We ran HSE06 hybrid DFT on Cu3ZnCr4O12 (space group Im-3) and found that its calculated electronic band gap is 0.00 eV.